Computed values

CaHgO2 in R-3m by r2SCAN, from the elastic constants -> polycrystalline longitudinal sound velocity 3.89 km/s, vt (polycrystal) 1.61 km/s, Debye temperature θD calculated from elastic constants 173 K
Al3O6Y in C2/c, no. 15 by DD-RSH-CAM with spin-orbit coupling -> calculated bandgap energy 8.0 eV